DFT results

We ran DFT-r2SCAN on the polar Pca2₁ phase of ZrO2 with 3.12 cat.% Ga and 3.12 cat.% Ta (stress-free, one quasi-random Zr30GaTaO64 cell, uniform polarization reversal with the polar and spacer layers swapping roles) (remark: not checked against measurements; another path to the same state is lower) and found that its ferroelectric switching barrier is 56.4 meV per formula unit. We ran HSE06 on r2SCAN+rVV10 geometries on the polar o-phase of HfO2 (Pca2_1) with Sn substituting 6.25% of the cations and 1.56% of the O sites left vacant without charge compensation (stress-free, one quasi-random Hf30Sn2O63 cell, uniform polarization reversal with the polar and spacer layers swapping roles) (remark: not checked against measurements; may be too low, as this method's own top may lie elsewhere) and found that its ferroelectric switching barrier is 36.9 meV per formula unit. When wurtzite Ga0.75Sc0.25N with 12.5% La on the cation sublattice (stress-free, one quasi-random Ga30Sc12La6N48 cell, lowest unconstrained path found for polarization reversal in 48 formula units) is calculated with DFT (LDA) (remark: not checked against measurements), the ferroelectric switching barrier is 53.9 meV per formula unit. When wurtzite Al0.75Sc0.25N with 8.33% B on the cation sublattice ((0001) film at 0% biaxial strain, one quasi-random Al32Sc12B4N48 cell, lowest unconstrained path found for polarization reversal in 48 formula units) is calculated with DFT (LDA) (remark: not checked against measurements), the ferroelectric switching barrier is 48.7 meV per formula unit. We ran HSE06 on r2SCAN+rVV10 geometries on Pca21 Al:HfO2 (6.25% Al on the cation sublattice, 1.56% compensating V_O on the O sublattice, dopants filling adjacent (001) cation planes in sequence) (stress-free, Hf30Al2O63 cell, uniform polarization reversal with oxygen crossing the cation planes, through Pbcm) (remark: not checked against measurements) and found that its ferroelectric switching barrier is 165.3 meV per formula unit. We ran DFT (LDA) on ZnO in the wurtzite structure with 4.17% of its O atoms removed without charge compensation (stress-free, Zn48O46 cell, uniform polarization reversal through the layered hexagonal structure) (remark: not checked against measurements) and found that its ferroelectric switching barrier is 136.0 meV per formula unit, its energy difference between the reversed and initial states at fixed dopant positions is -0.1 meV per formula unit and its switched charge density along c divided by two (Ps) is 89.0 μC/cm². We ran DFT-r2SCAN on wurtzite AlN with 16.7% Lu on the cation sublattice ((0001) film at +2% biaxial strain, one quasi-random Al40Lu8N48 cell, lowest unconstrained path found for polarization reversal in 48 formula units) (remark: not checked against measurements) and found that its ferroelectric switching barrier is 64.6 meV per formula unit. We ran DFT (LDA) on the polar Pca2₁ phase of HfO2 with 6.25 cat.% Si ((001) film at -1% biaxial strain, one quasi-random Hf30Si2O64 cell, uniform polarization reversal through the tetragonal structure) (remark: not checked against measurements; the tetragonal structure is distorted) and found that its ferroelectric switching barrier is 52.3 meV per formula unit, its energy difference between the reversed and initial states at fixed dopant positions is 12.9 meV per formula unit and its switched charge density along c divided by two (Ps) is 50.3 μC/cm². When the polar Pca2₁ phase of ZrO2 with 12.5 cat.% Sn (stress-free, one quasi-random Zr28Sn4O64 cell, uniform polarization reversal through the tetragonal structure) is calculated with HSE06 on r2SCAN+rVV10 geometries (remark: not checked against measurements), the ferroelectric switching barrier is 38.4 meV per formula unit. We ran DFT-r2SCAN on polar Pca2₁ ZrO2 containing Ca on 3.12% of cation sites together with compensating O-site vacancies on 1.56% of O sites (stress-free, one quasi-random Zr31CaO63 cell, uniform polarization reversal through the tetragonal structure) (remark: not checked against measurements) and found that its ferroelectric switching barrier is 31.0 meV per formula unit, its energy difference between the reversed and initial states at fixed dopant positions is 13.3 meV per formula unit and its switched charge density along c divided by two (Ps) is 46.7 μC/cm². When polar Pca2₁ ZrO2 containing Gd on 6.25% of cation sites together with compensating O-site vacancies on 1.56% of O sites ((001) film at -3% biaxial strain, one quasi-random Zr30Gd2O63 cell, uniform polarization reversal through the tetragonal structure) is calculated with DFT-PBEsol (remark: not checked against measurements), the ferroelectric switching barrier is 29.3 meV per formula unit, the energy difference between the reversed and initial states at fixed dopant positions is 21.1 meV per formula unit and the switched charge density along c divided by two (Ps) is 54.8 μC/cm². We ran DFT (LDA) on wurtzite AlN with 16.7% Sc on the cation sublattice ((0001) film at 0% biaxial strain, one quasi-random Al40Sc8N48 cell, uniform polarization reversal through the layered hexagonal structure) (remark: not checked against measurements) and found that its ferroelectric switching barrier is 289.0 meV per formula unit and its energy difference between the reversed and initial states at fixed dopant positions is 0.9 meV per formula unit. When wurtzite AlN with 66.7% Ga on the cation sublattice (stress-free, one quasi-random Ga32Al16N48 cell, lowest unconstrained path found for polarization reversal in 48 formula units) is calculated with DFT-r2SCAN (remark: not checked against measurements), the ferroelectric switching barrier is 107.4 meV per formula unit. When polar Pca2₁ Hf0.5Zr0.5O2 containing Al on 6.25% of cation sites together with compensating O-site vacancies on 1.56% of O sites ((001) film at -1% biaxial strain, one quasi-random Hf15Zr15Al2O63 cell, uniform polarization reversal with oxygen crossing the cation planes, through Pbcm) is calculated with DFT-PBEsol (remark: not checked against measurements), the ferroelectric switching barrier is 135.6 meV per formula unit, the energy difference between the reversed and initial states at fixed dopant positions is 11.7 meV per formula unit and the switched charge density along c divided by two (Ps) is 70.6 μC/cm². We ran DFT (LDA) on the polar Pca2₁ phase of ZrO2 with 6.25 cat.% Ge (stress-free, one quasi-random Zr30Ge2O64 cell, lowest unconstrained path found for polarization reversal in 32 formula units) (remark: not checked against measurements; the path passes a structure below both polar states) and found that its ferroelectric switching barrier is 5.5 meV per formula unit. We ran DFT-PBEsol on wurtzite AlN with 8.33% In on the cation sublattice (stress-free, one quasi-random Al44In4N48 cell, uniform polarization reversal through the layered hexagonal structure) (remark: not checked against measurements) and found that its ferroelectric switching barrier is 233.7 meV per formula unit, its energy difference between the reversed and initial states at fixed dopant positions is 0.0 meV per formula unit and its switched charge density along c divided by two (Ps) is 131.7 μC/cm². When the polar Pca2₁ phase of Hf0.5Zr0.5O2 with 6.25 cat.% Ca and 12.5 cat.% Nb (stress-free, one quasi-random Hf13Zr13Nb4Ca2O64 cell, uniform polarization reversal with the polar and spacer layers swapping roles) is calculated with r2SCAN+rVV10 (remark: not checked against measurements), the ferroelectric switching barrier is 50.7 meV per formula unit, the energy difference between the reversed and initial states at fixed dopant positions is 5.2 meV per formula unit and the switched charge density along c divided by two (Ps) is 54.2 μC/cm². We ran DFT-r2SCAN on wurtzite AlN with 16.7% Er on the cation sublattice (stress-free, one quasi-random Al40Er8N48 cell, lowest unconstrained path found for polarization reversal in 48 formula units) (remark: not checked against measurements) and found that its ferroelectric switching barrier is 63.4 meV per formula unit. When Ti-doped wurtzite Al0.75Sc0.25N with Ti on 12.5% of cation sites and charge-compensating vacancies on 4.17% of cation sites (stress-free, one quasi-random Al28Sc12Ti6N48 cell, uniform polarization reversal through the layered hexagonal structure) is calculated with r2SCAN+rVV10 (remark: not checked against measurements), the ferroelectric switching barrier is 45.2 meV per formula unit, the energy difference between the reversed and initial states at fixed dopant positions is 12.5 meV per formula unit and the switched charge density along c divided by two (Ps) is 92.2 μC/cm². When polar Pca2₁ ZrO2 containing Ca on 3.12% of cation sites together with compensating O-site vacancies on 1.56% of O sites ((001) film at 0% biaxial strain, one quasi-random Zr31CaO63 cell, uniform polarization reversal with oxygen crossing the cation planes, through Pbcm) is calculated with DFT-PBEsol (remark: not checked against measurements), the ferroelectric switching barrier is 138.3 meV per formula unit, the energy difference between the reversed and initial states at fixed dopant positions is -0.1 meV per formula unit and the switched charge density along c divided by two (Ps) is 65.2 μC/cm². We ran DFT (LDA) on wurtzite GaN with 25% La on the cation sublattice (stress-free, one quasi-random Ga36La12N48 cell, lowest unconstrained path found for polarization reversal in 48 formula units) (remark: not checked against measurements) and found that its ferroelectric switching barrier is 56.5 meV per formula unit. When polar orthorhombic (Pca21) HfO2 with Sr on 3.12% of the cation sites and compensating vacancies on 1.56% of the O sites ((001) film at 0% biaxial strain, one quasi-random Hf31SrO63 cell, uniform polarization reversal through the tetragonal structure) is calculated with r2SCAN+rVV10 (remark: not checked against measurements; the tetragonal structure is distorted), the ferroelectric switching barrier is 76.5 meV per formula unit, the energy difference between the reversed and initial states at fixed dopant positions is 30.4 meV per formula unit and the switched charge density along c divided by two (Ps) is 49.3 μC/cm². When polar orthorhombic (Pca21) ZrO2 with La on 3.12% of the cation sites, Gd on 3.12% of the cation sites and compensating vacancies on 1.56% of the O sites (stress-free, one quasi-random Zr30LaGdO63 cell, uniform polarization reversal with oxygen crossing the cation planes, through Pbcm) is calculated with DFT-r2SCAN (remark: not checked against measurements), the ferroelectric switching barrier is 132.7 meV per formula unit, the energy difference between the reversed and initial states at fixed dopant positions is -3.9 meV per formula unit and the switched charge density along c divided by two (Ps) is 66.6 μC/cm². We ran DFT (LDA) on polar orthorhombic (Pca21) HfO2 ((111) film at +3% biaxial strain, uniform polarization reversal with oxygen crossing the cation planes, through Pbcm) (remark: not checked against measurements) and found that its ferroelectric switching barrier is 193.9 meV per formula unit and its switched charge density along c divided by two (Ps) is 72.8 μC/cm². We ran HSE06 on r2SCAN+rVV10 geometries on wurtzite GaN with 50% Gd on the cation sublattice (stress-free, one quasi-random Ga24Gd24N48 cell, uniform polarization reversal through the layered hexagonal structure) (remark: not checked against measurements) and found that its ferroelectric switching barrier is 176.7 meV per formula unit. When the polar Pca2₁ phase of ZrO2 with 6.25 cat.% Sn (stress-free, one quasi-random Zr30Sn2O64 cell, uniform polarization reversal through the tetragonal structure) is calculated with DFT-r2SCAN (remark: not checked against measurements), the ferroelectric switching barrier is 38.4 meV per formula unit, the energy difference between the reversed and initial states at fixed dopant positions is 1.2 meV per formula unit and the switched charge density along c divided by two (Ps) is 48.8 μC/cm². We ran DFT (LDA) on the polar Pca2₁ phase of HfO2 with 6.25 cat.% Al and 6.25 cat.% Ta (stress-free, one quasi-random Hf28Al2Ta2O64 cell, uniform polarization reversal with oxygen crossing the cation planes, through Pbcm) (remark: not checked against measurements) and found that its ferroelectric switching barrier is 153.8 meV per formula unit, its energy difference between the reversed and initial states at fixed dopant positions is 2.1 meV per formula unit and its switched charge density along c divided by two (Ps) is 72.1 μC/cm². We ran DFT-PBEsol on polar orthorhombic (Pca21) Hf0.5Zr0.5O2 with Gd on 3.12% of the cation sites, Sc on 3.12% of the cation sites and compensating vacancies on 1.56% of the O sites (stress-free, one quasi-random Hf15Zr15GdScO63 cell, uniform polarization reversal with oxygen crossing the cation planes, through Pbcm) (remark: not checked against measurements) and found that its ferroelectric switching barrier is 148.9 meV per formula unit, its energy difference between the reversed and initial states at fixed dopant positions is -1.1 meV per formula unit and its switched charge density along c divided by two (Ps) is 66.8 μC/cm². When the polar Pca2₁ phase of Hf0.5Zr0.5O2 with 6.25 cat.% Si ((001) film at -3% biaxial strain, one quasi-random Hf15Zr15Si2O64 cell, uniform polarization reversal with oxygen crossing the cation planes, through Pbcm) is calculated with r2SCAN+rVV10 (remark: not checked against measurements), the ferroelectric switching barrier is 134.8 meV per formula unit, the energy difference between the reversed and initial states at fixed dopant positions is 14.4 meV per formula unit and the switched charge density along c divided by two (Ps) is 73.3 μC/cm². We ran DFT-r2SCAN on polar Pca2₁ ZrO2 containing Sc on 6.25% of cation sites together with compensating O-site vacancies on 1.56% of O sites ((111) film at -2% biaxial strain, one quasi-random Zr30Sc2O63 cell, uniform polarization reversal through the tetragonal structure) (remark: not checked against measurements; probably an upper bound) and found that its ferroelectric switching barrier is 23.0 meV per formula unit. When polar orthorhombic (Pca21) HfO2 with Ce on 6.25% of the cation sites ((111) film at +1% biaxial strain, one quasi-random Hf30Ce2O64 cell, uniform polarization reversal through the tetragonal structure) is calculated with HSE06 on r2SCAN+rVV10 geometries (remark: not checked against measurements), the ferroelectric switching barrier is 65.2 meV per formula unit. When wurtzite GaN with 8.33% Gd on the cation sublattice ((0001) film at 0% biaxial strain, one quasi-random Ga44Gd4N48 cell, uniform polarization reversal through the layered hexagonal structure) is calculated with r2SCAN+rVV10 (remark: not checked against measurements), the ferroelectric switching barrier is 513.4 meV per formula unit and the energy difference between the reversed and initial states at fixed dopant positions is 0.5 meV per formula unit.